Calculated properties

compound & space group & case & method & remark & result \\
\hline
BaSr$_{3}$Pd$_{4}$Te$_{4}$ & C2 & - & MACE-MPA-0 (machine-learned potential) & - & bulk modulus 47 GPa \\
InAl$_{3}$P$_{2}$As$_{2}$ & Amm2 & neutral Al vacancy (site 1 of 2), 32 atoms/cell & MVS & - & calculated gap between filled and empty levels 0.291 eV \\
α-Cu3V2O8 & P-1 & W substituting for V, 1 in 4 & hybrid DFT (HSE06) & doubtful: it includes the strain energy of another functional's geometry & substitution energy 1.75 eV \\
Ca$_{2}$LaSbO$_{6}$(001) surface & P2$_{1}$/c & film 12.3 angstroms in thickness & hybrid DFT (HSE06) & doubtful: the cells may differ in a second way, such as a distortion that only some of them made, so their differences needn't come from the stated change & calculated smallest direct gap 4.071 eV \\